Calculated properties

crystal, symmetry, theory, density of states within about 0.4 eV of the Fermi level [states/eV per atom], energy relative to the P4/mmm order [meV/atom]
NbPt6Zn, Cmmm, DFT-r2SCAN, 0.464, 23.84